| Crystal | System | Theory | Remark | out-of-plane electric field E_z inside the film (negative if antiparallel to P) [MV/cm] |
|---|---|---|---|---|
| TiN/o-Hf0.5Zr0.5O2/TiN stack in short circuit ((001)-oriented Pca2_1 film, Ti-terminated (111) electrodes) | 8 cation planes thick, ordered alloy, rock-salt TiN strained to fit the film, single domain, polarization counted from cubic fluorite, with Sn in place of all the outermost cations at its top interface, polarized away from the top interface | r²SCAN+rVV10 | not checked against measurements; an interface reacted; the film became distorted at an interface | -11.0 |
| (001)-oriented polar orthorhombic Hf0.5Zr0.5O2 (space group Pca2_1) between short-circuited (110)-oriented molybdenum electrodes | thickness 8 cation layers, ordered alloy, in-plane biaxial strain +2%, bcc-Mo strained to the film's lattice, single domain, abrupt interfaces, cubic fluorite as the polarization reference | r²SCAN+rVV10 | not checked against measurements | 0.8 |
| short-circuited Pt(111)/wurtzite Al0.67Sc0.33N(0001)/Pt(111) capacitor | 8 cation planes thick, ordered alloy with zigzag chains of the rarer cation, fcc Pt strained to fit the film, single domain, with 1/3 O added for each outermost cation at its top interface, polarized toward the top interface | TASK on r²SCAN+rVV10 geometries | not checked against measurements; an interface reacted | -4.8 |
| shorted parallel-plate capacitor made of (0001)-oriented WZ Al0.67Sc0.33N and (111)-oriented, titanium-terminated TiN electrodes | 8 cation planes thick, ordered alloy with zigzag chains of the minority cation, rock-salt TiN strained to the film, abrupt single-domain model, Ta replacing the metal in the electrode's first plane at the top interface, P pointing toward the top interface | LDA on r²SCAN+rVV10 geometries | not checked against measurements; the electrode is strained by up to 5.6% | 4.6 |
| (001)-oriented polar orthorhombic Hf0.5Zr0.5O2 (space group Pca2_1) between short-circuited (110)-oriented tungsten electrodes | 8 cation layers thick, ordered cation sublattice, bcc W matched to the film's in-plane cell, single-domain model with abrupt interfaces, polarization taken relative to cubic fluorite, Mo-substituted first electrode plane at the top interface, polarization pointing away from that interface | PBEsol on r²SCAN+rVV10 geometries | not checked against measurements | 2.2 |